free pair of neutral hydrogen and copper atoms, lowest electronic state found, positive if the Cu end is positive / scalar-relativistic r2SCAN / dipole moment at a separation of 0.6 Å 1.25 D / dipole moment at a separation of 0.7 Å 1.40 D / dipole moment at a separation of 0.8 Å 1.56 D / dipole moment at a separation of 0.9 Å 1.71 D / dipole moment at a separation of 1 Å 1.85 D / dipole moment at a separation of 1.1 Å 1.97 D
gaseous SeOBr2, name: dibromooxoselenium / ωB97M-V without VV10//ωB97X-D3(BJ) / net dipole moment 2.27 D
gaseous MoO(OOSi(OSiH3)3)Cl3 / ωB97X-D3(BJ) / net dipole moment 3.61 D
free pair of neutral molybdenum and tin atoms, lowest electronic state found, positive if the Sn end is positive / scalar-relativistic r2SCAN / dipole moment at a separation of 2.4 Å -2.02 D
gaseous GeCl2(SMe2) / PBE0-D3(BJ) / permanent electric dipole moment 5.03 D / E(HOMO) -7.04 eV / theoretical HOMO/LUMO gap, ΔE_H-L 5.90 eV / zero point energy 209.8 kJ mol⁻¹ / standard absolute molar entropy, 298 K 426 J/(mol K) / strongest IR band position (harmonic) 334 cm^-1
gaseous Ag(hfac)(CNMe), CNMe: methyl isocyanide, hfac: hexafluoroacetylacetonato / PBE0-D3(BJ) / permanent electric dipole moment 10.77 D / E(HOMO) -6.90 eV / theoretical HOMO/LUMO gap, ΔE_H-L 5.18 eV / zero point energy 298.3 kJ mol⁻¹ / standard absolute molar entropy, 298 K 604 J/(mol K) / strongest IR band position (harmonic) 1185 cm^-1
gaseous IrH(NH2)Cl3 / ωB97X-D3(BJ) (remark: a ground state's spin is unsure) / net dipole moment 3.46 D
gaseous In(allyl)3, name: tris(allyl)indium / ωB97M-V without VV10//ωB97X-D3(BJ) / net dipole moment 1.61 D
gaseous CH2NH2, name: aminomethyl radical / ωB97M-V without VV10//ωB97X-D3(BJ) / net dipole moment 1.16 D
free pair of neutral magnesium and rhenium atoms, lowest electronic state found, positive if the Re end is positive / scalar-relativistic r2SCAN / dipole moment at a separation of 2 Å -1.47 D / dipole moment at a separation of 2.2 Å 0.16 D / dipole moment at a separation of 2.4 Å -0.03 D / dipole moment at a separation of 2.6 Å -0.27 D
gaseous Hf(MeCp)2Me(OMe) / PBE0-D3(BJ) / permanent electric dipole moment 2.04 D / E(HOMO) -6.29 eV / theoretical HOMO/LUMO gap, ΔE_H-L 6.01 eV / zero point energy 790.4 kJ mol⁻¹ / standard absolute molar entropy, 298 K 582 J/(mol K) / strongest IR band position (harmonic) 1224 cm^-1
gaseous GeF3I, name: trifluoroiodogermane / ωB97M-V without VV10//ωB97X-D3(BJ) / net dipole moment 2.62 D
gaseous NFBr, name: bromofluoronitrogen / ωB97M-V without VV10//ωB97X-D3(BJ) / net dipole moment 0.98 D
gaseous SnClI2, name: chlorodiiodotin / ωB97M-V without VV10//ωB97X-D3(BJ) / net dipole moment 1.64 D
gaseous SnCl2(AsH3) / PBE0-D3(BJ) / permanent electric dipole moment 4.40 D / E(HOMO) -7.36 eV / theoretical HOMO/LUMO gap, ΔE_H-L 5.37 eV / zero point energy 67.6 kJ mol⁻¹ / standard absolute molar entropy, 298 K 400 J/(mol K) / strongest IR band position (harmonic) 880 cm^-1
gaseous [Ta(OEt)5]2 / PBE0-D3(BJ) / permanent electric dipole moment 0.93 D / E(HOMO) -7.27 eV / theoretical HOMO/LUMO gap, ΔE_H-L 6.94 eV / zero point energy 1855.4 kJ mol⁻¹ / standard absolute molar entropy, 298 K 1122 J/(mol K) / strongest IR band position (harmonic) 1186 cm^-1
free pair of neutral nitrogen and sodium atoms, lowest electronic state found, positive if the Na end is positive / scalar-relativistic r2SCAN / dipole moment at a separation of 0.3 Å -2.24 D / dipole moment at a separation of 0.35 Å -2.21 D / dipole moment at a separation of 0.4 Å -2.42 D / dipole moment at a separation of 0.45 Å 1.07 D / dipole moment at a separation of 0.5 Å 0.80 D / dipole moment at a separation of 0.6 Å -0.11 D
gaseous Rh(NH2), name: amidorhodium / ωB97M-V without VV10//ωB97X-D3(BJ) / net dipole moment 1.64 D
gaseous CHF=CF, name: 1,2-difluorovinyl radical / ωB97M-V without VV10//ωB97X-D3(BJ) / net dipole moment 1.27 D
gaseous Zn(dmap)2, dmap: 1-dimethylamino-2-propoxo / PBE0-D3(BJ) / permanent electric dipole moment 3.75 D / E(HOMO) -6.10 eV / theoretical HOMO/LUMO gap, ΔE_H-L 5.75 eV / zero point energy 904.5 kJ mol⁻¹ / standard absolute molar entropy, 298 K 575 J/(mol K) / strongest IR band position (harmonic) 3002 cm^-1
gaseous Pt(guan)2, guan: N,N'-diisopropyl-2-dimethylamidoguanidinato / PBE0-D3(BJ) / permanent electric dipole moment 0.61 D / E(HOMO) -4.95 eV / theoretical HOMO/LUMO gap, ΔE_H-L 4.70 eV / zero point energy 1526.9 kJ mol⁻¹ / standard absolute molar entropy, 298 K 820 J/(mol K) / strongest IR band position (harmonic) 1550 cm^-1
free pair of neutral helium and iodine atoms, lowest electronic state found, positive if the I end is positive / scalar-relativistic r2SCAN / dipole moment at a separation of 0.8 Å 2.01 D / dipole moment at a separation of 0.9 Å 1.19 D / dipole moment at a separation of 1 Å -0.08 D / dipole moment at a separation of 1.1 Å -1.58 D / dipole moment at a separation of 1.2 Å -2.33 D / dipole moment at a separation of 1.3 Å -2.33 D
gaseous Zn(N(CH3)2)(C2H5) / PBE0-D3(BJ) / molecular dipole 0.54 D / HOMO energy (E_HOMO) -5.54 eV / theoretical energy gap between the HOMO and LUMO 5.17 eV / zero-point vibration energy 382.5 kJ mol⁻¹ / S⦵ at 298 K 412 J/(mol K)
free pair of neutral hydrogen and indium atoms, lowest electronic state found, positive if the In end is positive / scalar-relativistic r2SCAN / dipole moment at a separation of 0.25 Å -0.02 D / dipole moment at a separation of 0.3 Å -0.01 D / dipole moment at a separation of 0.35 Å -0.01 D / dipole moment at a separation of 0.4 Å -0.01 D / dipole moment at a separation of 0.45 Å -0.04 D / dipole moment at a separation of 0.5 Å -0.08 D